An O atom (bonded to 2 In and 2 Zn at 2.01 to 2.14 Å) in a-InGaZnO4 (defect-free, quenched sample 5) was studied in LAK on r2SCAN geometries (remark: such values missed their lab check; a learned potential made the glass), where its nuclear quadrupole coupling constant C_Q of ¹⁷O equals -3.12 MHz.